Calculated properties

TlTcBr6 in C2/m was studied in r2SCAN+rVV10, where its volume equals 30.2 Å³/atom.

Within DFT (r2SCAN), Ca2CoReO6 in P21/c is found to have a volume of 11.4 Å³/atom.